We ran PET-OMat-S+D3(BJ) (machine-learned potential) on Ga2CdSiAs4 (I-42m) (remark: without LO-TO splitting) and found that its highest optical phonon frequency at Γ is 386 1/cm.
We ran MACE-MPA-0+D3(BJ) (machine-learned potential) on lithium orthoantimonate (C2/m) (remark: without LO-TO splitting) and found that its highest optical phonon frequency at Γ is 679 1/cm.
We ran MACE-MPA-0 (machine-learned potential) on NiPtCo2Fe6 (P4mm) (remark: without LO-TO splitting) and found that its highest optical phonon frequency at Γ is 257 1/cm.
We ran SevenNet-l3i5 (machine-learned potential) on BiCu2AgSe4 (I-42m) (remark: without LO-TO splitting) and found that its highest optical phonon frequency at Γ is 182 1/cm.
We ran PET-MAD-S 1.6 (machine-learned potential) on SrCu2CdSb2 (P-3m1) (remark: without LO-TO splitting) and found that its highest optical phonon frequency at Γ is 149 1/cm.
We ran MACE-MPA-0 (machine-learned potential) on CrTa2HfC4 (C2/m) (remark: without LO-TO splitting) and found that its highest optical phonon frequency at Γ is 712 1/cm.
We ran PET-OMat-S (machine-learned potential) on Ta4Cu (I4/m) (remark: without LO-TO splitting) and found that its highest optical phonon frequency at Γ is 168 1/cm.
We ran MACE-MPA-0 (machine-learned potential) on HfRe3S4Te4 (R3m) (remark: without LO-TO splitting) and found that its highest optical phonon frequency at Γ is 392 1/cm.
When Pd4GeSi (P4/mmm) is calculated with PET-OMat-S (machine-learned potential) (remark: without LO-TO splitting), the highest optical phonon frequency at Γ is 338 1/cm.
When Sn2SrTe3 (Immm) is calculated with DFT-r2SCAN (remark: without LO-TO splitting), the highest optical phonon frequency at Γ is 155 1/cm.
We ran MACE-MPA-0 (machine-learned potential) on Bi3RuMn (Cmmm) (remark: without LO-TO splitting) and found that its highest optical phonon frequency at Γ is 206 1/cm.
We ran MACE-MPA-0 (machine-learned potential) on Sr5CaO6 (C2/m) (remark: without LO-TO splitting) and found that its highest optical phonon frequency at Γ is 417 1/cm.